Simulation summary

According to DFT-HSE06, a substitutional N impurity at the O site paired with a substitutional Zn impurity at the In site in cubic In2O3 (charge +2, spin 1, on the In site with 6 O at a mean 2.19 Å, about C1 symmetry, nucleus: N with 1 O at 1.26 Å and 1 Zn at 2.21 Å, part of the defect and with the most spin) has a principal component of A(¹⁴N) with the smallest absolute value of -15.2 MHz, a ¹⁴N principal hyperfine coupling constant (middle by magnitude) of 34.8 MHz, a largest-magnitude principal value of the ¹⁴N hyperfine tensor of 38.0 MHz and a core-polarization contribution to the ¹⁴N isotropic hyperfine coupling constant of -33.0 MHz.
According to DFT-HSE06, a substitutional Sc impurity at the Al site paired with a N vacancy defect in 2H-AlN (charge +2, spin 1/2, about Cs symmetry, nucleus: N with 4 Al at 1.82 to 1.91 Å, 4.71 Å from the atom with the most spin, mean of 2 alike) has a principal component of A(¹⁴N) with the smallest absolute value of 2.57 MHz, a ¹⁴N principal hyperfine coupling constant (middle by magnitude) of 2.60 MHz, a largest-magnitude principal value of the ¹⁴N hyperfine tensor of 6.49 MHz and a core-polarization contribution to the ¹⁴N isotropic hyperfine coupling constant of -1.14 MHz.
According to DFT-HSE06, the Ag interstitial in β-Si3N4 (charge -2, spin 1/2, about Cs symmetry, nucleus: N with 3 Si at 1.73 to 1.77 Å, 3.38 Å from the atom with the most spin, mean of 2 alike) (remark: this charge is never the stable one) has a principal component of A(¹⁴N) with the smallest absolute value of 7.03 MHz, a ¹⁴N principal hyperfine coupling constant (middle by magnitude) of 7.11 MHz, a largest-magnitude principal value of the ¹⁴N hyperfine tensor of 10.7 MHz and a core-polarization contribution to the ¹⁴N isotropic hyperfine coupling constant of -1.02 MHz.
At the DFT-HSE06 level, a substitutional Al impurity at the Ga site paired with a substitutional Ca impurity at the Ga site in hexagonal GaN (charge 0, spin 1/2, about C1 symmetry, nucleus: N with 3 Ga at 1.96 to 1.98 Å and 1 Ca at 2.26 Å, with the most spin) shows a principal component of A(¹⁴N) with the smallest absolute value of -7.98 MHz, a ¹⁴N principal hyperfine coupling constant (middle by magnitude) of -8.03 MHz, a largest-magnitude principal value of the ¹⁴N hyperfine tensor of 100 MHz and a core-polarization contribution to the ¹⁴N isotropic hyperfine coupling constant of -36.6 MHz.
At the DFT-HSE06 level, a substitutional Al impurity at the B site paired with a N-on-B antisite defect in h-BN (at the measured lattice, charge +1, spin 1/2, about C1 symmetry, nucleus: N with 3 B at 1.42 to 1.45 Å, 2.89 Å from the atom with the most spin) shows a principal component of A(¹⁴N) with the smallest absolute value of -0.23 MHz, a ¹⁴N principal hyperfine coupling constant (middle by magnitude) of -0.61 MHz, a largest-magnitude principal value of the ¹⁴N hyperfine tensor of 4.43 MHz and a core-polarization contribution to the ¹⁴N isotropic hyperfine coupling constant of -1.71 MHz.
At the DFT-HSE06 level, a substitutional Mg impurity at the Hf site paired with a substitutional N impurity at the O site in HfZrO4 (space group No. 7) (polar orthorhombic phase, Hf and Zr in alternate (001) planes, charge +2, spin 1/2, on the O site with 2 Hf and 1 Zr at a mean 2.11 Å, about C1 symmetry, nucleus: N with 2 O at 1.34 to 1.36 Å, 1 Mg at 2.30 Å and 1 Hf at 2.31 Å, part of the defect and with the most spin) shows a principal component of A(¹⁴N) with the smallest absolute value of -0.13 MHz, a ¹⁴N principal hyperfine coupling constant (middle by magnitude) of -1.45 MHz, a largest-magnitude principal value of the ¹⁴N hyperfine tensor of 110 MHz and a core-polarization contribution to the ¹⁴N isotropic hyperfine coupling constant of -36.4 MHz.
According to DFT-HSE06, a substitutional N impurity at the O site paired with the H interstitial in ferroelectric orthorhombic HfO2 (charge +1, spin 1/2, on the O site with 3 Hf at a mean 2.10 Å, about C1 symmetry, nucleus: N with 1 H at 1.02 Å and 3 Hf at 2.13 to 2.49 Å, part of the defect and with the most spin) (remark: this charge is never the stable one; the electron may be partly the host's own) has a principal component of A(¹⁴N) with the smallest absolute value of -14.3 MHz, a ¹⁴N principal hyperfine coupling constant (middle by magnitude) of -14.9 MHz, a largest-magnitude principal value of the ¹⁴N hyperfine tensor of 83.6 MHz and a core-polarization contribution to the ¹⁴N isotropic hyperfine coupling constant of -32.7 MHz.
At the DFT-HSE06 level, N on O's site next to Si on Al's site in α-Al2O3 (space group R-3c) (charge -1, spin 1/2, about C1 symmetry, nucleus: N with 1 Si at 1.68 Å and 3 Al at 1.85 to 1.96 Å, part of the defect, 1.68 Å from the atom with the most spin) (remark: this charge is never the stable one) shows a principal component of A(¹⁴N) with the smallest absolute value of 17.9 MHz, a ¹⁴N principal hyperfine coupling constant (middle by magnitude) of 18.0 MHz, a largest-magnitude principal value of the ¹⁴N hyperfine tensor of 25.2 MHz and a core-polarization contribution to the ¹⁴N isotropic hyperfine coupling constant of -1.70 MHz.
At the DFT-HSE06 level, a substitutional Al impurity at the Si site paired with an O-on-N antisite defect in sinoite (Si2N2O) (charge -1, spin 1/2, about C1 symmetry, nucleus: N with 3 Si at 1.73 to 1.74 Å, 2.73 Å from the atom with the most spin) (remark: this charge is never the stable one) shows a principal component of A(¹⁴N) with the smallest absolute value of 5.50 MHz, a ¹⁴N principal hyperfine coupling constant (middle by magnitude) of 5.52 MHz, a largest-magnitude principal value of the ¹⁴N hyperfine tensor of 12.2 MHz and a core-polarization contribution to the ¹⁴N isotropic hyperfine coupling constant of -1.95 MHz.